Calculated properties

[HSE06 hybrid DFT] In-for-As substitution near the interface of HfO₂ with In-terminated InAs(001), 5.0 Å into the InAs from interface 2, the lower cation-terminated (001) face of InAs against HfO2, at a site bonded to 4 In (remark: one site in one model; one charge is only metastable; this method missed its lab check): Fermi level position above the InAs VBM where the stable charge state changes between +2 and +1 = -0.07 eV, trap level (+2/+1) below EC of InAs = 0.32 eV, (+2/+1) charge transition level above the a-HfO₂ VBM = 2.03 eV, thermodynamic transition level (+2/+1), energy below the conduction band minimum of amorphous HfO₂ = 3.53 eV, Fermi level position above the InAs VBM where the stable charge state changes between 0 and -1 = 0.47 eV, trap level (0/-1) below EC of InAs = -0.22 eV
[HISS] As vacancy near the Al₂O₃/In-terminated InAs(001) interface, distance into InAs from interface 1 of 5.1 Å, interface 1 being the upper (001) face of InAs with cation termination, against Al₂O₃, neighbours 4 In (remark: one site in one model; one charge is only metastable; the defect moves or rebonds away from this site; the same calculation in HSE06 missed its lab check): Fermi level position above the InAs VBM where the stable charge state changes between -1 and -3 = 1.25 eV, Fermi level position above the InAs VBM where the stable charge state changes between -2 and -3 = 1.14 eV